First-principles data

GGA-PBEsol predicts that Ta2BiY2LaO12 (P2/c) has a ΔH_f of -2.89 eV per atom. HSE06+SOC gives the Ga0.0625In0.9375As/InP heterojunction, coherently strained to (001)-oriented In0.625Al0.375As a ΔE_c (second layer relative to the first layer) of 0.462 eV, a ΔE_v (first layer relative to the second layer) of 0.505 eV, a theoretical energy gap of the first layer of 0.341 eV and a theoretical energy gap of the second layer of 1.31 eV.